First-principles data

hafnon (hafnium orthosilicate), La–P defect pair (La_Hf–P_Si), charge -1, spin 1/2, about C1 symmetry, nucleus: Hf with 8 O at 2.11 to 2.27 Å, 3.68 Å from the atom with the most spin by DFT-HSE06 (remark: this charge is never the stable one) → spin-up minus spin-down electron count in the atom's Voronoi cell 0.007 electrons, atomic d spin population ρ_d (PAW sphere) 0.006 electrons
diamond-cubic germanium in Fd-3m, #227, Co on a lattice site (Co_Ge), at the measured lattice, charge -2, spin 3/2, about Td symmetry, nucleus: Ge with 4 Ge at 2.44 to 2.45 Å, 6.18 Å from the atom with the most spin, mean of 12 alike by DFT-HSE06 → spin-up minus spin-down electron count in the atom's Voronoi cell 0.011 electrons, spin-up minus spin-down s occupation in the atom's PAW sphere 0.003 electrons, integrated p spin density inside the atomic PAW sphere 0.005 electrons
4H-silicon carbide, complex formed by Si-site vanadium and a H interstitial, 4H polytype, charge 0, spin 1, on the quasi-cubic site of Si, about Cs symmetry, nucleus: Si with 4 C at 1.85 to 1.93 Å, 2.76 Å from the atom with the most spin by DD-PBE0 on HSE06 geometries → spin-up minus spin-down electron count in the atom's Voronoi cell 0.018 electrons
zincblende GeSi, Sn–vacancy defect pair (Sn_Ge–V_Si), an ordered alloy, charge -1, spin 1/2, about Cs symmetry, nucleus: Sn with 3 Si at 2.73 Å and 3 Ge at 2.94 to 3.02 Å, part of the defect, 3.02 Å from the atom with the most spin by DFT-HSE06 (remark: sensitive to the k-mesh) → spin-up minus spin-down electron count in the atom's Voronoi cell -0.006 electrons, spin-up minus spin-down s occupation in the atom's PAW sphere -0.007 electrons, integrated p spin density inside the atomic PAW sphere -0.022 electrons, atomic d spin population ρ_d (PAW sphere) 0.019 electrons
diamond cubic silicon in Fd-3m, #227, B–Ni defect pair (B_Si–Ni_i), charge 0, spin 1/2, about Cs symmetry, nucleus: Ni with 1 B at 2.10 Å and 7 Si at 2.44 to 2.77 Å, part of the defect and with the most spin by DFT-HSE06 → spin-up minus spin-down electron count in the atom's Voronoi cell 0.809 electrons, spin-up minus spin-down s occupation in the atom's PAW sphere 0.005 electrons, integrated p spin density inside the atomic PAW sphere 0.001 electrons, atomic d spin population ρ_d (PAW sphere) 0.809 electrons
cubic diamond (carbon), Li on a lattice site (Li_C), charge -2, spin 1/2, about C3v symmetry, nucleus: C with 4 C at 1.53 to 1.55 Å, 5.19 Å from the atom with the most spin, mean of 3 alike by r2SCAN on HSE06 geometries → spin-up minus spin-down electron count in the atom's Voronoi cell 0.008 electrons
o-hafnia in Pca21, #29, Hf-site Zr (Zr_Hf), charge -1, spin 1/2, about C1 symmetry, nucleus: Hf with 7 O at 2.04 to 2.27 Å, 3.52 Å from the atom with the most spin by PBEsol on HSE06 geometries (remark: the electron may be partly the host's own) → spin-up minus spin-down electron count in the atom's Voronoi cell 0.005 electrons
rutile titania, Ti-site Pt (Pt_Ti), charge +2, spin 1, about C1 symmetry, nucleus: Ti with 6 O at 1.81 to 2.14 Å, 2.14 Å from the atom with the most spin, mean of 2 alike by r2SCAN on HSE06 geometries → spin-up minus spin-down electron count in the atom's Voronoi cell -0.014 electrons
beta-Si3N4 in P63/m, Re on Si's site, charge +2, spin 1/2, about Cs symmetry, nucleus: Re with 4 N at 1.84 to 1.87 Å, part of the defect and with the most spin by PBEsol on HSE06 geometries → spin-up minus spin-down electron count in the atom's Voronoi cell 0.589 electrons
m-zirconium dioxide, La–N defect pair (La_Zr–N_O), charge -1, spin 1/2, on the O site with 4 Zr at a mean 2.21 Å, about C1 symmetry, nucleus: La with 6 O at 2.24 to 2.46 Å and 1 N at 2.44 Å, part of the defect, 2.44 Å from the atom with the most spin by r2SCAN on HSE06 geometries (remark: this charge is never the stable one) → spin-up minus spin-down electron count in the atom's Voronoi cell 0.052 electrons
zinc-blende GaP in F-43m, Mg on Ga's site next to a vacancy of P, charge +1, spin 1/2, about C3v symmetry, nucleus: Ga with 4 P at 2.36 to 2.39 Å, 3.66 Å from the atom with the most spin, mean of 6 alike by DD-PBE0 on HSE06 geometries (remark: this charge is never the stable one) → spin-up minus spin-down electron count in the atom's Voronoi cell 0.007 electrons
HZO in Pc, #7, Si–W defect pair (Si_Hf–W_Hf), polar orthorhombic phase, Hf and Zr in alternate (001) planes, charge -1, spin 3/2, about C1 symmetry, nucleus: Si with 4 O at 1.65 to 1.68 Å, part of the defect, 3.91 Å from the atom with the most spin by PBEsol on HSE06 geometries → spin-up minus spin-down electron count in the atom's Voronoi cell 0.002 electrons
wurtzite aluminum nitride, Mg–vacancy defect pair (Mg_Al–V_N), charge -1, spin 1/2, about Cs symmetry, nucleus: Al with 4 N at 1.88 to 1.89 Å, 3.04 Å from the atom with the most spin by PBEsol on HSE06 geometries → spin-up minus spin-down electron count in the atom's Voronoi cell 0.009 electrons
cubic Y2O3 in Ia-3, Al on Y's site next to N on O's site, charge 0, spin 1/2, on the Y site with 6 O at a mean 2.28 Å, about C1 symmetry, nucleus: Y with 5 O at 2.17 to 2.36 Å and 1 N at 2.56 Å, 2.56 Å from the atom with the most spin by PBEsol on HSE06 geometries → spin-up minus spin-down electron count in the atom's Voronoi cell 0.021 electrons
α-quartz SiO2 in P3221, S on O's site next to a vacancy of Si, charge -1, spin 1/2, about C1 symmetry, nucleus: Si with 4 O at 1.58 to 1.65 Å, 3.23 Å from the atom with the most spin by PBEsol on HSE06 geometries (remark: this charge is never the stable one) → spin-up minus spin-down electron count in the atom's Voronoi cell 0.014 electrons
zincblende gallium(III) arsenide in F-43m, #216, Ga-site Au (Au_Ga), charge +1, spin 3/2, about C3v symmetry, nucleus: Au with 4 As at 2.51 to 2.53 Å, part of the defect and with the most spin by DFT-HSE06 (remark: the ground state is unsure) → spin-up minus spin-down electron count in the atom's Voronoi cell 0.442 electrons, spin-up minus spin-down s occupation in the atom's PAW sphere -0.015 electrons, integrated p spin density inside the atomic PAW sphere 0.121 electrons, atomic d spin population ρ_d (PAW sphere) 0.233 electrons